DFT results

amorphous oxide with a metal composition of In:Ga:Zn = 3:1:1, O atom (bonded to 2 In and 1 Ga; 3.70 Å from the defect) at interstitial H (charge -1; as a hydroxyl; nearest metals In at 2.7 Å, In at 2.7 Å, In at 2.9 Å, In at 3.0 Å and Ga at 3.0 Å)
functional: LAK on r2SCAN geometries
remark: such values missed their lab check; a learned potential made the glass; metals trap two of the electrons, and in HSE06 such forms are almost never as stable as charge +1
¹⁷O quadrupole coupling constant (C_Q): 5.07 MHz